Calculated properties

crystal & symmetry & theory & quadrupole coupling size (Ir) [MHz] & highest NQR line (Ir) [MHz] \\
\hline
AlIrO$_{4}$ & Cmmm & r²SCAN & 336 & 184 \\